DFT results

Calculations on AuSO₄ (P-1, triclinic) with r2SCAN+rVV10 yield a mean Bader basin volume (Au) of 22.4 Å³, a mean Bader basin volume (S) of 3.7 Å³ and a mean Bader basin volume (O) of 14.7 Å³.
Calculations on PdV₆Ge (Pm-3, cubic) with r2SCAN yield a mean Bader basin volume (V) of 11.8 Å³, a mean Bader basin volume (Pd) of 20.0 Å³ and a mean Bader basin volume (Ge) of 19.0 Å³.
With r2SCAN, we obtain for EuNaO₂ (C2/c, monoclinic) a mean Bader basin volume (Na) of 8.6 Å³, a mean Bader basin volume (Eu) of 15.4 Å³ and a mean Bader basin volume (O) of 16.8 Å³.
Calculations on BeHgO₂ (I-42d, tetragonal) with r2SCAN yield a mean Bader basin volume (Hg) of 17.3 Å³, a mean Bader basin volume (Be) of 1.4 Å³ and a mean Bader basin volume (O) of 12.3 Å³.
With r2SCAN+U+rVV10, we obtain for ZnMn3O7·3H2O (R-3) a mean Bader basin volume (Zn) of 8.7 Å³, a mean Bader basin volume (Mn) of 6.7 Å³, a mean Bader basin volume (O) of 12.6 Å³ and a mean Bader basin volume (H) of 1.6 Å³.
With r2SCAN, we obtain for Sc3SbPO (P21/m) a mean Bader basin volume (Sc) of 11.9 Å³, a mean Bader basin volume (Sb) of 43.6 Å³, a mean Bader basin volume (P) of 32.2 Å³ and a mean Bader basin volume (O) of 12.5 Å³.
Calculations on K₂MgWO₁₀P₂ (P4₁2₁2, tetragonal) with r2SCAN yield a mean Bader basin volume (K) of 20.0 Å³, a mean Bader basin volume (Mg) of 4.6 Å³, a mean Bader basin volume (W) of 8.9 Å³, a mean Bader basin volume (P) of 2.8 Å³ and a mean Bader basin volume (O) of 15.9 Å³.
Calculations on ZnAg₂ (I4/mmm, tetragonal) with r2SCAN yield a mean Bader basin volume (Ag) of 17.5 Å³ and a mean Bader basin volume (Zn) of 13.3 Å³.
With r2SCAN, we obtain for L12 AlFe₃ a mean Bader basin volume (Fe) of 13.6 Å³ and a mean Bader basin volume (Al) of 7.6 Å³.
With r2SCAN, we obtain for Au₅Sr₄Ge₂ (P2/m, monoclinic) a mean Bader basin volume (Sr) of 19.2 Å³, a mean Bader basin volume (Au) of 31.1 Å³ and a mean Bader basin volume (Ge) of 25.8 Å³.
Calculations on UCsOSe₂ (P2₁/m, monoclinic) with r2SCAN+rVV10 yield a mean Bader basin volume (Cs) of 38.3 Å³, a mean Bader basin volume (U) of 19.5 Å³, a mean Bader basin volume (O) of 18.5 Å³ and a mean Bader basin volume (Se) of 39.0 Å³.
With r2SCAN+rVV10, we obtain for Ba7Sb3O2 (I4/mmm) a mean Bader basin volume (Ba) of 29.0 Å³, a mean Bader basin volume (Sb) of 57.0 Å³ and a mean Bader basin volume (O) of 16.2 Å³.
Calculations on Pt₂Pd₂Ni₅ (C2/m, monoclinic) with r2SCAN yield a mean Bader basin volume (Ni) of 10.5 Å³, a mean Bader basin volume (Pd) of 14.4 Å³ and a mean Bader basin volume (Pt) of 16.8 Å³.
With r2SCAN, we obtain for SnRh₄Y₂Ge₃ (P-4m2, tetragonal) a mean Bader basin volume (Y) of 15.6 Å³, a mean Bader basin volume (Rh) of 20.6 Å³, a mean Bader basin volume (Sn) of 18.7 Å³ and a mean Bader basin volume (Ge) of 16.7 Å³.
With r2SCAN, we obtain for Au3Sb (Pmmn) a mean Bader basin volume (Au) of 20.5 Å³ and a mean Bader basin volume (Sb) of 20.7 Å³.
With r2SCAN, we obtain for InPd (P2₁3, cubic) a mean Bader basin volume (Pd) of 18.9 Å³ and a mean Bader basin volume (In) of 16.9 Å³.
With r2SCAN, we obtain for YPt2Ga2 (P4/nmm) a mean Bader basin volume (Y) of 15.5 Å³, a mean Bader basin volume (Pt) of 24.0 Å³ and a mean Bader basin volume (Ga) of 13.8 Å³.
With r2SCAN, we obtain for ScLiGe (P-62m, hexagonal) a mean Bader basin volume (Li) of 3.4 Å³, a mean Bader basin volume (Sc) of 12.7 Å³ and a mean Bader basin volume (Ge) of 36.2 Å³.
With r2SCAN, we obtain for Al₃Ho (R-3m, rhombohedral) a mean Bader basin volume (Ho) of 16.8 Å³ and a mean Bader basin volume (Al) of 19.6 Å³.
With r2SCAN+rVV10, we obtain for ordered K₂Se₀.₈S₀.₂ (I4/m, tetragonal) a mean Bader basin volume (K) of 24.4 Å³, a mean Bader basin volume (Se) of 54.7 Å³ and a mean Bader basin volume (S) of 48.4 Å³.
Calculations on TiP₂S₆ (Fdd2, orthorhombic) with r2SCAN yield a mean Bader basin volume (Ti) of 9.0 Å³, a mean Bader basin volume (P) of 11.0 Å³ and a mean Bader basin volume (S) of 32.7 Å³.
With r2SCAN, we obtain for GeO₂ (C2, monoclinic) a mean Bader basin volume (Ge) of 8.0 Å³ and a mean Bader basin volume (O) of 18.3 Å³.
With r2SCAN+rVV10, we obtain for HgCs₂I (Cmcm, orthorhombic) a mean Bader basin volume (Cs) of 46.1 Å³, a mean Bader basin volume (Hg) of 51.1 Å³ and a mean Bader basin volume (I) of 63.3 Å³.
With r2SCAN, we obtain for CsNH₂SO₃ (P2₁/c, monoclinic) a mean Bader basin volume (Cs) of 36.1 Å³, a mean Bader basin volume (N) of 17.2 Å³, a mean Bader basin volume (H) of 3.1 Å³, a mean Bader basin volume (S) of 4.0 Å³ and a mean Bader basin volume (O) of 18.0 Å³.
With r2SCAN, we obtain for AlGaPt₂Mg₄ (P-6m2, hexagonal) a mean Bader basin volume (Mg) of 6.5 Å³, a mean Bader basin volume (Pt) of 42.7 Å³, a mean Bader basin volume (Ga) of 19.3 Å³ and a mean Bader basin volume (Al) of 10.9 Å³.
Calculations on PtPdS₂ (Pmmm, orthorhombic) with r2SCAN yield a mean Bader basin volume (Pd) of 18.8 Å³, a mean Bader basin volume (Pt) of 20.5 Å³ and a mean Bader basin volume (S) of 17.9 Å³.
Calculations on Au₃Pd₂Np (Imm2, orthorhombic) with r2SCAN yield a mean Bader basin volume (Np) of 19.9 Å³, a mean Bader basin volume (Pd) of 16.8 Å³ and a mean Bader basin volume (Au) of 19.9 Å³.
With r2SCAN, we obtain for Ga₃CuPd₄Ca₂ (P-4m2, tetragonal) a mean Bader basin volume (Ca) of 13.8 Å³, a mean Bader basin volume (Pd) of 22.4 Å³, a mean Bader basin volume (Cu) of 15.2 Å³ and a mean Bader basin volume (Ga) of 16.8 Å³.
With r2SCAN, we obtain for La2Ni5Ga3 (Ibam) a mean Bader basin volume (La) of 20.8 Å³, a mean Bader basin volume (Ni) of 15.6 Å³ and a mean Bader basin volume (Ga) of 15.9 Å³.
With r2SCAN, we obtain for ZnRh₄Zr₃ (R-3m, rhombohedral) a mean Bader basin volume (Zr) of 12.8 Å³, a mean Bader basin volume (Rh) of 20.4 Å³ and a mean Bader basin volume (Zn) of 13.6 Å³.
With r2SCAN, we obtain for FrYB₄H₁₆ (I4₁/a, tetragonal) a mean Bader basin volume (Fr) of 45.7 Å³, a mean Bader basin volume (Y) of 13.6 Å³, a mean Bader basin volume (B) of 4.0 Å³ and a mean Bader basin volume (H) of 11.3 Å³.
With r2SCAN, we obtain for In₃Ho (Pm-3m, cubic) a mean Bader basin volume (Ho) of 18.1 Å³ and a mean Bader basin volume (In) of 26.2 Å³.